Calculated properties

1. diamond cubic Si (Fd-3m), Al on Si's site next to Ga on Si's site, in its lowest form at each charge: HSE06 (remark: the pair may not be bound) thermodynamic transition level ε(-1/-2) relative to the valence band maximum at a hydrostatic volumetric strain of -1.5% 0.956 eV, thermodynamic transition level ε(-1/-2) relative to the valence band maximum at a hydrostatic volumetric strain of +1.5% 0.967 eV, (-1/-2) transition level above the valence band maximum under -2% biaxial (001) in-plane strain, for the lowest-energy orientation 0.879 eV, ε(-1/-2) − E_VBM for the lowest-energy orientation under [110] uniaxial stress at -1% strain 0.916 eV, ε(-1/-2) − E_VBM for the lowest-energy orientation under [110] uniaxial stress at +1% strain 0.948 eV
2. bare Ir(111), Hf atom (bonded to 4 Cl, and to 2 Ir of the surface) of intact adsorbed HfCl4, coverage 0.98 per nm²: r²SCAN ΔSCF on r²SCAN+rVV10 geometries (remark: not checked against measurements; less sure for a transition metal in a compound) ΔE_B(Hf 4f7/2) relative to Hf bound to 4 Cl in HfCl4(g), with the adsorbate-free work function φ added to the Fermi-referenced E_B -3.02 eV, initial-state Hf 4f7/2 binding energy shift (vs. Hf bound to 4 Cl in gaseous HfCl4, work function of the adsorbate-free surface added) -0.28 eV, screening contribution ΔE_scr to the Hf 4f7/2 XPS shift from Hf with 4 Cl nearest neighbours in HfCl4 vapour, after adding the surface's pre-adsorption work function -2.74 eV
3. cubic CoSi2 (cobalt disilicide) (Fm-3m), suspended (100)-oriented film, 1.24 nm in thickness,, conduction along [001] at 300 K, ordered array of 7.1 hydrogen adatoms per nm² on the upper face of 9 atomic layers ending in silicon on both sides: PBEsol on rescaled r²SCAN geometries (remark: not checked against measurements) ballistic conductance normalised to width 12.2 G₀/nm, ballistic Landauer conductance per cross-sectional area G/A 0.766 ×10¹⁵ S/m², area-normalized ballistic conductance relative to bulk 0.950, conductivity relative to bulk at the same constant relaxation time 0.740, G_bal/G_bal,clean along the same crystal direction 0.824
4. surface-fluorinated (-111)-oriented monoclinic HfO2 (fluorine areal density 18.3 nm⁻²), surface Hf atom (bonded to 5 F, and to F of the adsorbate; 0.1 Å above the adsorbate-free surface's top heavy atom) beside reacted F2 (split into 2 × F (on Hf)), coverage 0.76 × 10¹⁴ cm⁻²: r²SCAN+rVV10 (remark: the surface is metastable, as it has a lower form; other products may be lower) Hf-F bond length (min) 1.86 Å, largest bonded Hf–F distance 2.31 Å, r(Hf_surf–F_ads) 1.89 Å
5. hydroxylated m-ZrO2(-111) surface (4.5 bridging OH/nm²), reaction O-H* + Hf(MeCp)2Me2 → O-Hf(MeCp)2Me* + CH4 (Hf(MeCp)2Me2 = dimethylbis(methylcyclopentadienyl)hafnium), 1.33 nm² periodic slab model: HSE06-D3(BJ)//r²SCAN+rVV10 (remark: r2SCAN+rVV10 missed its lab check on barriers; a lower path may exist) activation energy from the adsorbed state 0.43 eV, saddle-point energy relative to the isolated reactants -0.93 eV
6. a-InGaZnO4 at a low density of 5.24 g/cm³, O atom (neighbours Zn at 1.84 Å (which has 4 O), In at 2.09 Å (5 O), In at 2.14 Å (5 O); 2.79 Å from the defect) at an O vacancy (charge +2; the missing O was bonded to 1 Ga and 3 Zn; nearest metals Zn at 1.8 Å, Ga at 2.0 Å, Zn at 2.8 Å, Zn at 2.8 Å and In at 3.5 Å): r²SCAN (remark: not checked against measurements; a learned potential made the glass; includes a lasting rearrangement of the glass; without the cell's charged background, about 0.2 eV higher per unit of positive charge; with the core hole its sign may differ) initial-state O 1s binding energy relative to the average for oxygen in the defect-free film -0.16 eV, initial-state contribution to the O 1s binding energy shift, referenced to the same atom with no defect present -0.34 eV
7. gas-phase dissociative ionization e⁻ + AlH(SiMe3) → Al(SiMe3)⁺ + H + 2 e⁻: PBE0-D3(BJ)//ωB97X-D3(BJ) (remark: not checked against measurements) thermodynamic threshold energy at 0 K 8.76 eV
8. H⁻ production by DEA to gas-phase SnHF with SnF as the neutral fragment: B2GP-PLYP-D3(BJ)//ωB97X-D3(BJ) (remark: not checked against measurements) thermodynamic threshold energy at 0 K 1.95 eV
9. the reaction Al(Me-amd)(C2H5)2* → Al(Me-amd)(C2H5)* + C2H5* on Al/Sc-terminated Al3Sc(111), Me-amd: N,N'-dimethylacetamidinate: optB88-vdW//rev-vdW-DF2 (remark: the same calculation in rev-vdW-DF2 missed its lab check) intrinsic activation energy of the surface step, from the adsorbed reactant 0.59 eV, saddle-point energy with respect to the gaseous reactant -0.94 eV
10. gaseous C8H18Si2 (SMILES C[Si](C)(C)C#C[Si](C)(C)C), from the crystal with space group P21/c, 2 formula units per primitive cell: rev-vdW-DF2 μ 0.00 D, average Si–C bond length 1.869 Å
11. tetragonal WSi2 (tungsten silicide) (I4/mmm), random vacancies on the W sublattice, 17% of W sites, equivalent to 5.8 per 100 total lattice sites: PBEsol closest W···W contact 3.12 Å, shortest W–Si distance 2.51 Å, closest Si···Si contact 2.34 Å
12. surface reaction CHC(O)CHC_ads → CCHCO_ads + CH_ads over Mo(110): rev-vdW-DF2 (remark: not checked against measurements) reaction energy with each species adsorbed separately -0.55 eV
13. gaseous Si(allyl)Me3, name: (allyl)trimethylsilane: ωB97X-D3(BJ) Hirshfeld charge q(Si) 0.39 e, total Hirshfeld charge of the allyl fragment -0.10 e, sum of Hirshfeld atomic charges within each CH3 ligand -0.09 e
14. oxygen-deficient antipolar Pbca ZrO2 with cation fractions of 3.12% La and 3.12% Al compensated by vacancies at 1.56% of the oxygen positions, zero pressure, one Zr30LaAlO63 SQS: LDA (remark: not checked against measurements) shortest axis of the pseudocubic unit cell 4.987 Å, intermediate pseudocubic lattice parameter 5.038 Å, largest pseudocubic lattice parameter 5.202 Å
15. gaseous CrI2, name: chromium diiodide: ωB97M-V without VV10//ωB97X-D3(BJ) dipole moment μ 2.12 D
16. monoclinic (P21/c) ZrO2 with Ge on 9.38% of the cation sites, stress-free, one quasi-random Zr29Ge3O64 cell: LDA (remark: not checked against measurements) average high-frequency dielectric constant ε_∞ 5.22
17. clean (001) surface of germanium with 2×1 periodicity, reaction PH3(g) → PH2* + H* (dissociative adsorption; PH2 goes to the Ge atom and H to the Sn atom) at neighbouring atoms of two dimers in one row (bare Ge and bare Sn), 2.56 nm² simulation cell: r²SCAN+rVV10 transition-state interatomic distance of the P–Ge bond made in the reaction 2.35 Å, transition-state interatomic distance of the H–Sn bond made in the reaction 1.92 Å, d(P–H) at the TS (bond cleaved) 1.91 Å, lower bound on the imaginary frequency of the transition state 746 1/cm
18. alpha-aluminium oxide, interstitial H atom (H_i), each chemical potential set to the energy per atom of the pure element: HSE06 (remark: not checked against measurements) formation energy with the Fermi level at midgap 1.75 eV, thermodynamically stable charge state at E_F = E_VBM + E_g/2 1 e, formation energy E_f of the defect with charge +1 for a Fermi level at the top of the valence band -2.31 eV, formation energy E_f of the defect with charge -1 for a Fermi level at the top of the valence band 8.64 eV
19. NF3 on the bare (010) surface of orthorhombic NiSi (Pnma, b the shortest lattice parameter), intact molecule, surface coverage 0.89 nm^-2: r²SCAN+rVV10 (remark: the thin slab distorts; the surface is metastable, as it has a lower form; at best metastable, as a reacted form is lower in r2SCAN+rVV10) minimum N-Ni distance between adsorbate N and surface Ni 2.04 Å, largest change in F–N bond distance upon adsorption 0.013 Å
20. amorphous oxide with a metal composition of In:Ga:Zn = 2:1:1, In atom (bonded to 6 O at 2.08 to 2.56 Å), no defects, quench #4: LAK on r²SCAN geometries (remark: such values missed their lab check, which had only other elements; a learned potential made the glass) C_Q(¹¹⁵In) -187 MHz
21. TiSi2 (Strukturbericht C54), (011) twin boundary, Co on Si site, 1 solute atom per 1.13 nm², axes chosen with a < b < c: r²SCAN (remark: not checked against measurements) Rice-Wang change in work of separation per solute atom, solute at its most stable site on either fracture surface (negative if embrittling) -1.11 eV, solute-induced change in work of separation, with the solute at its most stable site on either fracture surface -0.16 J/m², surface binding energy of the solute with respect to a substitutional site in bulk TiSi2, most stable site on either fracture surface, negative for binding -1.65 eV
22. amorphous oxide with a metal composition of In:Ga:Zn = 3:1:2, O atom (bonded to 2 In and 1 Ga at 1.87 to 2.23 Å), no defects, quench #3: r²SCAN (remark: such values missed their lab check; a learned potential made the glass) C_Q (e²qQ/h) of ¹⁷O 5.13 MHz, quadrupolar asymmetry parameter η_Q 0.23
23. amorphous oxide with a metal composition of In:Ga:Zn = 2:2:1, H atom (of a hydroxyl; nearest O at 0.980 and 1.79 Å; its O has In at 2.15 Å (which has 5 O), In at 2.22 Å (7 O)) at interstitial H (charge -1; as a hydroxyl; nearest metals Zn at 2.4 Å, In at 2.7 Å, In at 2.8 Å, Ga at 2.9 Å and In at 3.1 Å): HSE06 on r²SCAN geometries (remark: such values missed their lab check, which had only other elements; a learned potential made the glass; metals trap two of the electrons, and in HSE06 such forms are almost never as stable as charge +1) ²H quadrupolar coupling constant (C_Q) 0.244 MHz, quadrupolar asymmetry parameter η_Q 0.05
24. Rh (Fm-3m), Te on Rh's site: r²SCAN point-defect relaxation volume from a 216-site supercell calculation 6.4 Å^3, separation between the defect atom and its nearest Rh neighbour 2.73 Å, Bader charge of the Te defect atom 0.44 e
25. the transition state of the gas-phase protolysis Al(CH3)2Cl + HCl → Al(CH3)Cl2 + CH4, singlet path: ωB97X-D3(BJ) d(Al–C) of the breaking bond 2.03 Å, Mayer bond index of the breaking Al···C bond 0.84, d(H–Cl) of the breaking bond 1.43 Å, Mayer bond index of the breaking H···Cl bond 0.63, distance between the Al and Cl atoms of the bond being made 2.43 Å, Mayer's bond order for the nascent aluminum-chlorine bond 0.50
26. benzotriazole adsorbed on TiN(111), with a full layer of NH in the places of the next N, intact molecule, surface coverage 1.08 nm^-2: r²SCAN+rVV10 (remark: not checked against measurements; an idealized termination) ΔE_ads (negative means binding) -0.68 eV
27. reaction Ta(N(CH3)2)3(NH3)* → Ta(N(CH3)2)3(NH2)* + H* on N-terminated ε-TaN(10-11): harmonic transition-state theory on r²SCAN+rVV10//rev-vdW-DF2 (remark: the same calculation in rev-vdW-DF2 missed its lab check on barriers) base-10 logarithm of the forward reaction rate constant in s⁻¹ at 200 °C 10.1, base-10 logarithm of the forward reaction rate constant in s⁻¹ at 300 °C 10.6, base-10 logarithm of the forward reaction rate constant in s⁻¹ at 400 °C 11.0, log10(k_rev/s⁻¹) at 300 °C, per site at unit coverages -5.8
28. bare ruthenium(0001), dicarbonyl(cyclopentadienyl)(ethyl)ruthenium adsorbed on a full inhibitor layer of (dimethylamino)trimethylsilane (bound by SiMe3(NMe2) → SiC5H14N* + ½ H2; 1.9 per nm²), 1.57 nm² periodic slab model: r²SCAN+rVV10 (remark: not checked against measurements) molecular adsorption energy, E(surface + molecule) − E(surface) − E(molecule) -0.58 eV
29. SiGe (F-43m) with Pb on 6.25% of the Ge sites (1.5×10²¹ cm⁻³), ordered alloy, periodic array of neutral dopants, at the undoped r2SCAN lattice: r²SCAN (remark: not checked against measurements) average linear lattice strain if the cell were allowed to relax 0.674 %, linear lattice strain per unit dopant concentration 4.60 Å^3, computed band gap change due to dopant-induced lattice strain alone 0.031 eV
30. isolated neutral Cl–Mo diatomic system, lowest-lying state found, unrestricted orbitals: scalar-relativistic CCSD(T) (remark: unlike r2SCAN's) N↑ − N↓ at 0.4 Å separation 1, N↑ − N↓ at 0.45 Å separation 1, N↑ − N↓ at 1.4 Å separation 1, N↑ − N↓ at 1.5 Å separation 3, N↑ − N↓ at 1.6 Å separation 3
31. aqueous conversion of [Al(C2H5NO2)(OH)(H2O)4]²⁺ (octahedral, singlet, ligand bound by 1 carboxyl O, protonated at amine N) to [Al(C2H4NO2)(H2O)4]²⁺ (octahedral, singlet, ligand bound by 1 amine N and 1 carboxyl O), balanced by liquid water; ligand, in any protonation state: glycinate: PBE0-D3(BJ)/SMD//B3LYP-D4 with no outer waters (remark: not checked against measurements) standard ΔG at 25 °C -2.8 kJ/mol
32. bare Cu(111) versus AlN(0001), with NH2 on three in four of the top Al atoms and NH3 on the rest, initial uptake of HfCl4 after the inhibitor acetic acid (100 Pa; a layer with a one-molecule gap in each cell wherever it stays), precursor at 10 Pa: transition-state theory on optB88-vdW//r²SCAN+rVV10 (no better than guessing on published processes) (remark: r2SCAN+rVV10 missed its lab check on sticking probabilities; first steps on ideal surfaces, not a film's selectivity; this approach missed its lab check on selectivity; uptake on Cu(111) is rough) decadic logarithm of the uptake rate ratio r(Cu(111))/r(AlN) at 150 °C 0.0, decadic logarithm of the uptake rate ratio r(Cu(111))/r(AlN) at 250 °C 0.3